First-principles data

r2SCAN+rVV10 predicts that an O atom (bonded to H and C, and to Ta of the surface) of intact adsorbed EtCOOH on bare, distorted (100) surface of cubic TaN (0.65 nm⁻² coverage) (remark: the thin slab distorts; the surface is metastable, as it has a lower form; at best metastable, as a reacted form is lower) has an oxygen–hydrogen bond length of 0.97 Å, an oxygen–carbon bond length of 1.54 Å, an oxygen–tantalum bond distance to the surface of 2.25 Å and a z − z(top heavy atom of the adsorbate-free surface) of 1.6 Å.

GGA-PBEsol predicts that the band of the N-H stretch of hydrogen-bonded NH2 bonded to Hf and Si (one mode per cell) at the reacting site after the step N-H* + HfI4 → N-HfI3* + HI on β-Si3N4(0001) with 6.0 NH2/nm² and 6.0 NH/nm² (A_cell = 1.5 nm²) (remark: not checked against measurements; the product may have lower forms) has an out-of-plane IR intensity per cell of 26 km/mol.

r2SCAN meta-GGA gives a Ga dangling bond (backed by three N) with Ge in place of the Ga near the interface of HfO2 on GaN(0001) (distance from interface 1 0.7 Å, within GaN, (0001) Ga-face in contact with HfO2) (remark: one site in one model; shallow levels aren't counted) an equilibrium charge state with EF = E_VBM of GaN of 2 e and a stable charge q at the GaN conduction-band edge Fermi level position of 0.00 e.

r2SCAN+rVV10//rev-vdW-DF2 predicts that the transfer of one hydrogen atom from Ni(CH2CHCH2)2* to the surface, leaving Ni(CH2CHCH2)(CH2CHCH)*, on Cl-modified NiSi(111) (Ni/Si-terminated, 5.2 preadsorbed Cl/nm²) (lateral cell area: 1.16 nm²) (remark: the same calculation in rev-vdW-DF2 missed its lab check on clean surfaces' barriers; the barrier may be too high, as the path starts above the reactants' lowest state; the layer rearranges into a higher form than its reference, and a lower one may exist; the search may have missed a lower arrangement of the layer; it binds differently on the clean surface) has a ΔEa,app (covered − clean), with gas-phase reference states of 1.63 eV.

DD-PBE0 on HSE06 geometries gives a barium–copper defect pair (Ba_Hf–Cu_i) in m-hafnium oxide (charge +1, spin 1, about C1 symmetry, nucleus: Hf with 7 O at 2.03 to 2.37 Å, 3.35 Å from the atom with the most spin) a Voronoi atomic spin population ρ of -0.012 electrons.

RPBE ΔSCF on r2SCAN+rVV10 geometries gives an O atom (in C3H7O; bonded to C, and to Ti of the surface) of the adsorbed product of the step Ti(OiPr)4 → Ti(OiPr)3* + OiPr* on bare TiN(100) surface (0.86 nm⁻² coverage) (remark: not checked against measurements; not fully relaxed in its magnetic state; the product may have lower forms; the hole is probably overscreened in this small cell) a core-level O 1s binding-energy shift (relative to O bonded to C and Ti in gaseous Ti(OiPr)4, after adding the adsorbate-free surface's work function) of -2.34 eV.

GGA-PBEsol gives Zn-Zr co-doped wurtzite AlN with 16.7% Zn and 16.7% Zr on the cation sites ((0001) film with εxx = εyy = +1% in the film plane, one Al32Zn8Zr8N48 SQS supercell, all dipoles reversed together via the layered hexagonal structure) (remark: the same calculation in r2SCAN+rVV10 missed its lab check; real films switch at far lower fields) a forward-switching intrinsic Ec, from the steepest gradient of the energy–polarization path of 20.6 MV/cm and an intrinsic coercive field from the maximum slope of the switching path, backward of 20.4 MV/cm.

r2SCAN meta-GGA gives a carbon–vacancy defect pair (C_Al–V_O) in alpha-alumina (space group R-3c) (spin magnetic moments of 2 and 1 μB in charge states -1 and -2, respectively) (remark: the same atoms are lower as another defect; it has rearranged away from the named sites; this method missed its lab check) a (-1/-2) level relative to the valence band maximum of 3.85 eV and a (-1/-2) level's depth below the conduction band minimum of 3.30 eV.

HSE06 hybrid DFT predicts that a calcium substitutional on silicon (Ca_Si) in zinc-blende Ge0.5Si0.5 (remark: a charge may not be stable) has a ZPL energy for hole capture by the -2 charge state of 0.62 eV.

optB88-vdW//rev-vdW-DF2 predicts that CH2C(O)CCHC* → CHC(O)CCHC* + H* on Ir(100) (remark: not checked against measurements) has a reaction energy relative to isolated adsorbed species, without coadsorbate interactions of -0.37 eV.

HSE06 on r2SCAN geometries predicts that an O atom (bonded to 4 In; 3.74 Å from the defect) at interstitial H (charge +1; as a hydroxyl; nearest metals In at 2.6 Å, In at 2.6 Å, In at 2.6 Å, In at 2.7 Å and In at 2.8 Å) in In2O3 with an amorphous structure (remark: such values missed their lab check; a learned potential made the glass) has a C_Q(¹⁷O) of 1.68 MHz.

HSE06 ΔSCF gives an O atom (bonded to 1 Al at 1.77 Å and 2 In at 2.07 to 2.15 Å; 2.5 Å from the defect's centre; 2.0 Å into the amorphous In3GaZn2O8 from the interface) at an O vacancy with added S (charge +4; 1.3 Å into the amorphous In3GaZn2O8 from the interface) in a stack of all-amorphous Al2O3-on-In3GaZn2O8 stack (remark: atoms' shifts narrowly missed their lab check; one small model of the interface; includes a wider rearrangement of the stack; atoms move off their sites; the passivant doesn't stay bonded at the defect) an O 1s core-level shift with respect to the mean binding energy in the interior of a-In3GaZn2O8 without the defect of 1.26 eV.

harmonic transition-state theory on optB88-vdW//rev-vdW-DF2 predicts that TiI4* + SiCl3* → TiI3* + SiCl3I* on Si-terminated C49-phase TiSi2(021), indexed in the a < c < b setting (remark: the same calculation in rev-vdW-DF2 missed its lab check on barriers; the surface itself rearranges; the barrier may be too low, as DFT didn't follow the whole path) has a lg(kf/s⁻¹) at 200 °C, site-normalised, unit coverages of -3.0, a lg(kf/s⁻¹) at 300 °C, site-normalised, unit coverages of -0.2, a lg(kf/s⁻¹) at 400 °C, site-normalised, unit coverages of 1.8 and a log10 of the reverse rate coefficient in s⁻¹ per surface site at 300 °C, for unit coverages of the reacting species of 7.1.

HSE06 on r2SCAN geometries gives an O atom (bonded to 3 In at 2.03 to 2.20 Å) in a-InGaO (In:Ga = 1:2) (melt-quench model no. 7, without defects) (remark: such values missed their lab check; a learned potential made the glass) a C_Q(¹⁷O) of 5.86 MHz.

r2SCAN meta-GGA gives a copper substitutional on yttrium (Cu_Y) in cubic yttrium oxide (space group Ia-3) (Y site with O coordination number 6 and average bond distance 2.28 Å, supercell moment 1 μB for charge +1, 2 μB for charge 0, metastable atomic arrangement for charge +1) (remark: may be a broken-symmetry spin state; the host also self-traps holes; from an extrapolated curve; such barriers missed their lab check, and real ones can be far lower) a classical h⁺ capture barrier (CCD curve crossing, q_initial = 0) of 0.10 eV and a ΔEb for h⁺ capture (Marcus), initial charge state 0 of 0.11 eV.

r2SCAN meta-GGA predicts that Si diffusion along the coincidence interface of Cu(111) with Si-terminated 3C-SiC(111) (matched at 13:9 surface cells, rotated by 13.9°, SiC strained by -1.4% and -1.4%) (remark: this method missed its lab check; an idealized interface) has an E(substitutional Si) − E(most stable Si state there) of 0.00 eV, an energy difference between the substitutional Si–vacancy pair on Cu sites and the most stable state of Si there of 1.02 eV and a ΔE of the Si interstitial or interstitialcy vs. the most stable Si configuration there of 2.16 eV.

r2SCAN meta-GGA predicts that a calcium substitutional on aluminum (Ca_Al) in Al3Ru2 (space group I4/mmm) (lowest of the nonequivalent sites, elemental-reference or zero-vacancy-energy bounds for the rich limits, equilibrium with other compounds disregarded) (remark: not checked against measurements) has a Ca impurity formation energy in the Ru-rich limit, referenced to bulk Ca of 1.84 eV and a Ca impurity formation energy in the Al-rich limit, referenced to bulk Ca of 3.12 eV.

rev-vdW-DF2 gives a substitutional Sc impurity at a lattice site 5.2 Å beneath the (110) surface of Rh (remark: run without spin, though it may be magnetic) a Sc z-coordinate relative to the top atoms of the clean slab (positive towards vacuum) of -5.26 Å, an off-site displacement of Sc of 0.03 Å, a r(Sc–nearest Rh) of 2.66 Å, a Bader charge of the scandium atom of 1.43 e and a maximum relaxation distance of any host atom of 0.08 Å.

ωB97M-V/C-PCM//B3LYP-D4 gives the aqueous cleavage of the Si-C bond of Si(OH)2-CH2 in the ring Si(OH)2CH2(SiH2CH2) (a cluster model of SiC or SiCO) by OH⁻ (3 further explicit waters, etchant at 1 mol/L, associative path) (remark: this method missed its lab check) an activation free energy at 25 °C (largest rise from the reactants or any earlier minimum) of 42.5 kJ/mol and a log10(k_Eyring/s⁻¹) per bond at 25 °C with 1 mol/L etchant of 5.3.

r2SCAN-D4/SMD//B3LYP-D4 predicts that the aqueous cleavage of the Ti-O bond of Ti(OH)3-OTi(OH)3 (a cluster model of TiO2) by water (2 further explicit waters, in pure water, hydrolysis) (remark: this method missed its lab check; includes the metal's uptake of water; the metal may hold too few waters; forms with a further bridge, which can be much lower, were left out) has a ΔG of the reactant complex vs. separated reactants (25 °C) of -1.5 kJ/mol, a ΔG(separated reactants → TS) at 25 °C for Ti–O rupture of 33.8 kJ/mol and a relative Gibbs energy of the post-reaction complex (25 °C, separated reactants as zero) of 27.1 kJ/mol.

HSE06+D3(BJ)//r2SCAN+rVV10 predicts that a single Mo adatom on monolayer 1T-ZrS2 (remark: the same calculation in r2SCAN+rVV10 missed its lab check on metal adatoms) has an atomic adsorption energy with respect to the isolated atom (negative means binding) of -3.782 eV.

harmonic transition-state theory on rev-vdW-DF2 gives the reaction Ru(dmpd)2* + O* → Ru(CH3C(CH)CHC(CH2)CH3)(dmpd)* + OH* on Ru(0001) precovered with 5.0 O per nm² (1.59 nm² cell, dmpd: 2,4-dimethylpentadienyl) (remark: this method missed its lab check on clean surfaces' barriers; may be too fast, as any rise to the separated fragments isn't counted) a lg(kf/s⁻¹) at 200 °C, site-normalised, unit coverages of 1.8, a lg(kf/s⁻¹) at 300 °C, site-normalised, unit coverages of 3.8 and a lg(kf/s⁻¹) at 400 °C, site-normalised, unit coverages of 5.2.

CCSD(T)//ωB97X-D3(BJ) predicts that the protonolysis reaction InF3 + (CH3)2NNH2 → In(CH3N(CH3)NH)F2 + HF in the gas phase has a ΔrH(298 K) of 2.7 kJ/mol.

HSE06 hybrid DFT predicts that C_i near the interface of nitrided SiO2 with polar-face 4H-SiC (5.5 Å into the amorphous SiO2 from interface 1, the Si face, (0001), of 4H-SiC against nitrided SiO2, bonded to 1 O + 1 Si at charge +2, bonded to 1 O + 2 Si at charge -1, Fermi level at the VBM of 4H-SiC, against graphite) (remark: one site in one model; not checked against measurements) has a formation energy of the defect with charge q = +1 of 3.81 eV.

GGA-PBEsol gives Cl migration in bulk W (remark: the same calculation in r2SCAN missed its lab check) a Q (formation + migration) of 4.02 eV.

r2SCAN molecular dynamics gives the recoil ejection of MoH from the surface of initially bare Mo(110), then modified (added H: 3.6 per nm²) (kick along the outward normal to the group MoH as a whole with ligands that it shared with its neighbours, which has 10 Mo-Mo and 2 H-Mo bonds to the surface and whose Mo lies 1.07 Å below the highest atom, 0.84 nm² cell at 0 K, one trajectory after a recoil of 8.011 eV, the departing fragment being the kicked atoms with any ligands that hung on them, less any that have broken away) an elevation gain of the departing fragment at 13.99 fs of 0.54 Å, an elevation gain of the departing fragment at 27.19 fs of 1.01 Å, an elevation gain of the departing fragment at 42.59 fs of 1.50 Å, an elevation gain of the departing fragment at 62.39 fs of 2.05 Å, an elevation gain of the departing fragment at 82.19 fs of 2.51 Å and an elevation gain of the departing fragment at 108.59 fs of 3.01 Å.

r2SCAN meta-GGA predicts that (111) cleavage through a layer of interstitial B in CoSi2 (cobalt disilicide) (space group Fm-3m) (fluorite structure, B sheet at 2.05 nm⁻², i.e. 1/4 per planar primitive cell, no net charge, cut through the 1.53 Å interlayer gap, Si outermost on both fracture faces, B present before cleaving) has a net Bader charge of boron of -1.03 e, a shortest boron-silicon distance of 1.859 Å and an expansion perpendicular to the sheet of 0.20 Å.

TASK gives substitutional P on the Si site with added H near the Si4O5N2/Si(001) interface (in the silicon, 7.7 Å away from interface 1) (remark: one site in one model; one charge is only metastable; its depth differs with its charge; the same calculation in HSE06 missed its lab check) a defect level (+1/0) above EV of silicon of -0.13 eV.

ωB97M-V/SMD//B3LYP-D4 predicts that the transition state in the aqueous cleavage of the Zn-O bond of Zn(OH)(H2O)2-OZn(OH)(H2O)2 (a cluster model of an oxide of In, Ga, Zn or Sn, such as IGZO or ITO) by acid hydrolysis with H3O⁺ (3 further explicit waters, etchant at 1 mol/L, hydrolysis; at this point: Zn-O breaks) has a Wiberg index of the scissile Zn–O bond to the leaving group of 0.04.

ωB97M-V/C-PCM//B3LYP-D4 gives the scission by aqueous OH⁻ of the Sn–N bond in a SnF3-NHSn(OH)3 cluster modeling the oxidized surface of tin nitride (with 3 extra water molecules treated explicitly, 1 mol L⁻¹ etchant, via hydrolysis) (remark: this method missed its lab check; no saddle was found, so a constrained structure stands in for it; includes the metal's uptake of water; the metal may hold too few waters; forms with a further bridge, which can be much lower, were left out) a ΔG(separated reactants → TS) at 25 °C for Sn–N rupture of -188.2 kJ/mol.

ωB97M-V//ωB97X-D3(BJ) predicts that the electron-induced loss of a singly charged hydrogen cation from gas-phase SbH2(NiPr2) leaving neutral SbH(NiPr2) and 2 free electrons (remark: not checked against measurements) has a 0 K thermochemical threshold energy of 16.05 eV.

r2SCAN meta-GGA predicts that a Ga dangling bond (backed by two As and one O) near the interface of Al2O3 on cation-terminated In0.5Ga0.5As(001) (0.5 Å into the In0.5Ga0.5As from interface 2, the lower cation-terminated (001) face of In0.5Ga0.5As against Al2O3, total charge -1, reaction: Ga-H → H in one of that atom's back bonds) (remark: one path at one site in one model; the bonds that change differ from those named; only H's modes are counted; not checked against measurements) has a ZPE(TS) − ZPE(initial state), H isotope of -0.080 eV, a zero-point energy of the transition state minus that of the reactant state, with deuterium of -0.056 eV, a zero-point shift of the backward barrier, protium of -0.086 eV, a zero-point energy correction to the reverse barrier for deuterium of -0.061 eV, a ΔE_ZPE (reaction, H) of 0.006 eV and a reaction-energy shift from zero-point motion for ²H of 0.004 eV.